With r2SCAN+rVV10, we obtain for a gain peak (mostly the antisymmetric C-H stretch of CH3 bonded to N; the higher in wavenumber of 2 such) in the infrared difference spectrum (after less before, reacting groups only, field normal to the surface, 20 cm-1 line width) of the step Hf-O-H* + Hf(NMe2)4 → Hf-O-Hf(NMe2)3* + HNMe2 (earlier: HfCl4 binds at O-H and loses Cl as HCl, then H2O replaces the grafted group's Cl with OH, releasing HCl (three times)) on hydroxylated α-cristobalite SiO2(101) (single silanols, 4.9 OH/nm²) (cell area 1.6 nm²) (remark: such values missed their lab check in r2SCAN+rVV10; the product may have lower forms) a harmonic frequency of 3063 cm⁻¹.